Calculated properties

When In-site Sn (site 2 of 2) in In3N2Y9 [P-3m1] (1 out of 6) is calculated with HSE, the energy of substitution is -0.27 eV.
We ran DFT-LDA on Se substituting for Te (8-fold site) in Y7Co2Te2 [Imm2] (1 in 6) (remark: doubtful: it includes the strain energy of another functional's geometry) and found that its energy of substitution is -0.77 eV.
When Rh-site Ni (site 1 of 2) in Al16Rh7Ti6 [Fm-3m] (1 out of 7) is calculated with PET-OMat-S (machine-learned potential), the energy of substitution is 0.59 eV.
When Bi-site Na in trirutile Bi2MgO6 (1 out of 8) is calculated with GGA-PBEsol, the energy of substitution is 6.34 eV.
We ran PET-OMat-S+D3(BJ) (machine-learned potential) on Cl-site Br in a sheet of Cl6HfLi2 (1 out of 24) and found that its energy of substitution is 0.58 eV.
When Ga-site Hg in Al3Ga2NiSc3 [P31m] (1 out of 6) is calculated with BLYP (remark: doubtful: it includes the strain energy of another functional's geometry), the energy of substitution is 0.33 eV.
We ran HSE on N-site Ge (site 4 of 6) in MoN3Sr [P1] (1 out of 18) (remark: doubtful: it includes the strain energy of another functional's geometry) and found that its energy of substitution is 4.61 eV.
We ran GGA-PBEsol on Pb substituting for Mg in Mg2Pt3Si [R-3m] (1 in 8) and found that its energy of substitution is 2.00 eV.
When Sn substituting for In in Nb3In [P4/mmm] (1 in 8) is calculated with optB88-vdW (remark: doubtful: it includes the strain energy of another functional's geometry), the energy of substitution is 0.02 eV.
When Mo-site Ag in Chevrel-phase Mo3Se4 (1 out of 12) is calculated with OFR2 (remark: doubtful: it includes the strain energy of another functional's geometry), the energy of substitution is 1.78 eV.
We ran r²SCAN on Si-site Au in Mn5Si3-type Si3Y5 (1 out of 12) and found that its energy of substitution is 0.56 eV.
When Ag-site Li in Ag2LaY [Fm-3m] (1 out of 16) is calculated with GGA-PBEsol, the energy of substitution is 0.70 eV.
We ran PET-OMAD-S (machine-learned potential) on Sn-site Pb in Bi2SnY4 [I-42d] (1 out of 4) and found that its energy of substitution is 0.46 eV.
When Mg-site Pb in MgPt2 [I41/amd] (1 out of 8) is calculated with r²SCAN (remark: doubtful), the energy of substitution is 1.91 eV.
We ran r²SCAN on Mo-site Au (6-fold site) in beta′-MoO3 (1 out of 8) and found that its energy of substitution is 11.70 eV.
We ran GGA-PBEsol on Ni-site Pd in Al3Co6Ni2Pt [P-1] (1 out of 4) and found that its energy of substitution is 0.01 eV.